DFT results

Al$_3$V in I4/mmm, vanadium on the aluminum site, 2b sublattice of Al, Strukturbericht D0_22 by DFT (PBEsol) (remark: it's magnetic in only some functionals) → local magnetic moment of the V defect atom along the cell's 0.00 μB
Ta in Im-3m, V on Ta's site by DFT (PBEsol) (remark: it's magnetic in only some functionals) → local magnetic moment of the V defect atom along the cell's 0.00 μB